DFT-PBE gives rhombohedral ordered SnSe$_{0.5}$S$_{1.5}$ (#166) a bulk modulus K of 36 GPa.

MACE-MPA-0+D3(BJ) (machine-learned potential) gives Sb4S3Te3 (Cm) a bulk modulus K of 44 GPa.

CHGNet 0.3.0+D3(BJ) (machine-learned potential) predicts that WMoO4 (Cm) has a bulk modulus K of 58 GPa.

DFT-PBEsol gives rhombohedral ordered PbSe$_{0.2}$Te$_{0.8}$ (#166) a bulk modulus K of 46 GPa.

MACE-MPA-0 (machine-learned potential) predicts that rhombohedral Fe$_2$Co$_2$PdPtMnNi (#160) has a bulk modulus K of 154 GPa.

PET-OMAD-S (machine-learned potential) predicts that orthorhombic YNb$_5$VSn$_6$ (#35) has a bulk modulus K of 119 GPa.

PET-OMAD-S (machine-learned potential) predicts that monoclinic ordered In$_{0.25}$Al$_{0.25}$Ga$_{0.5}$As$_{0.5}$Sb$_{0.5}$ (#6) has a bulk modulus K of 54 GPa.

PET-OMAD-S (machine-learned potential) gives orthorhombic RhPbBi (#46) a bulk modulus K of 92 GPa.

PET-OMat-S (machine-learned potential) gives monoclinic Ni$_2$Cu$_3$Au$_3$ (#10) a bulk modulus K of 153 GPa.

PET-OMat-S (machine-learned potential) gives Fe3RuZn2Ge2 (I4mm) a bulk modulus K of 127 GPa.

DFT-PBE predicts that monoclinic Si$_2$GeN$_4$ (#11) has a bulk modulus K of 213 GPa.

PET-MAD-S 1.6+D3(BJ) (machine-learned potential) predicts that Sc4Ga3AlN8 (Cm) has a bulk modulus K of 239 GPa.